We ran r²SCAN on Ca2N2F (C2/c) and found that its shortest distance from N to its first shell of neighbours is 1.327 Å and its longest distance from N to its first shell of neighbours is 1.327 Å.